Calculated properties

NbCrS5 (space group P21/m), sheet, 1 layer
functional: r²SCAN+rVV10
calculated E<sub>g</sub>: 0.0 eV

Ag1 Co2 Cu6 Ni6 (space group Fmm2)
functional: DFT (r2SCAN)
calculated E<sub>g</sub>: 0.0 eV